DFT results

formula, symmetry, system, theory, remark, result
CsCl-type RuSi, Pm-3m, "(110) surface, 16.5 Å film", PBEsol, -, density of states within about 0.2 eV of the Fermi energy 0.310 states/eV per atom
Zr3RuW2Si3, Amm2, "(010) surface, 18.3 Å film", r2SCAN, -, density of states within about 0.2 eV of the Fermi energy 0.605 states/eV per atom
RuO2, -, "film, in (100) orientation,, about 9 Å thick, with S for the outermost O", r²SCAN+rVV10, -, density of states within about 0.2 eV of the Fermi energy 0.586 states/eV per atom
rock-salt TiN, -, "(001) surface plane, 6.4 Å film", PBEsol, -, density of states within about 0.2 eV of the Fermi energy 0.399 states/eV per atom
YNi2Si2, I4/mmm, "(100) surface plane, 5.9 Å film", PBE, -, density of states within about 0.2 eV of the Fermi energy 0.596 states/eV per atom
ReRu3, P63/mmc, "(0001) surface plane, 8.7 Å film", PBEsol, -, density of states within about 0.2 eV of the Fermi energy 1.224 states/eV per atom
Be, P63/mmc, "(11-20) surface plane, 3.4 Å film", PBEsol, -, density of states within about 0.2 eV of the Fermi energy 0.160 states/eV per atom
Ru3Pt, Pm-3m, "(111) surface plane, 6.6 Å film", PBEsol, -, density of states within about 0.2 eV of the Fermi energy 1.178 states/eV per atom
Ti2Cu, I4/mmm, "(001) surface plane, 5.3 Å film", PBEsol, -, density of states within about 0.2 eV of the Fermi energy 2.597 states/eV per atom
Cd, Fm-3m, "(111) surface, 17.7 Å film", PW91, -, density of states within about 0.2 eV of the Fermi energy 0.329 states/eV per atom
TiHfCN, P4/mmm, "(110) surface plane, 4.5 Å film", LDA, -, density of states within about 0.2 eV of the Fermi energy 0.318 states/eV per atom
Nb2Mn, P-3m1, "(0001) surface plane, 5.7 Å film", PBEsol, doubtful, density of states within about 0.2 eV of the Fermi energy 1.065 states/eV per atom
CsCl-type SmCd, Pm-3m, -, r2SCAN, -, density of states within about 0.2 eV of the Fermi energy 3.569 states/eV per atom; Fermi-surface average of vF 1.000 10⁵ m/s; DOS spin polarization near EF 84.69 %; largest atomic spin magnetic moment 5.401 μ_B
Pt4GeSi, C2/m, "(100) surface plane, 10.0 Å film", PBEsol, -, density of states within about 0.2 eV of the Fermi energy 0.285 states/eV per atom
PdAl2, Fm-3m, "(311) surface plane, 5.3 Å film", r2SCAN, -, density of states within about 0.2 eV of the Fermi energy 0.629 states/eV per atom
L12 LaPb3, Pm-3m, -, RPBE, -, density of states within about 0.2 eV of the Fermi energy 0.699 states/eV per atom
MgMnGe, P4/nmm, "(001) surface plane, 19.3 Å film", r2SCAN, -, density of states within about 0.2 eV of the Fermi energy 0.514 states/eV per atom; largest atomic spin magnetic moment 2.745 μ_B
β-tin Si, I41/amd, "(001) surface plane, 4.6 Å film", r2SCAN, -, density of states within about 0.2 eV of the Fermi energy 0.388 states/eV per atom
CdZnPF, P-6m2, -, revPBE, -, density of states within about 0.2 eV of the Fermi energy 0.065 states/eV per atom
YAlSi, Cmcm, "(110) surface plane, 14.8 Å film", WC, -, density of states within about 0.2 eV of the Fermi energy 0.457 states/eV per atom
PtCoO2, R-3m, "(11-20) surface, 8.4 Å film", r2SCAN, -, density of states within about 0.2 eV of the Fermi energy 0.350 states/eV per atom; DOS spin polarization near EF 39.60 %; largest atomic spin magnetic moment 2.218 μ_B
1H-CaAlSi, -, "(11-20) surface plane, 10.5 Å film", PBE, -, density of states within about 0.2 eV of the Fermi energy 0.458 states/eV per atom
Nb4As3P, Cm, "(010) surface plane, 6.8 Å film", PBEsol, -, density of states within about 0.2 eV of the Fermi energy 0.529 states/eV per atom
Ag, Fm-3m, "(001) surface, 18.2 Å film", PBE, -, density of states within about 0.2 eV of the Fermi energy 0.262 states/eV per atom